{"compound": "bare (110)-oriented GaP surface", "system": "recoil ejection of Ga from the surface, single recoil event of 7.103 eV, Ga knocked outward at 0° to the surface normal, starting 0.60 Å below the highest atom, 3 Ga-P bonds to the substrate, 1.25 nm² supercell at 0 K", "method": "r²SCAN molecular dynamics", "Ga kinetic energy perpendicular to the surface at 109.97 fs [eV]": 1.95, "Ga kinetic energy perpendicular to the surface at 134.38 fs [eV]": 1.43, "Ga kinetic energy perpendicular to the surface at 159.42 fs [eV]": 1.04}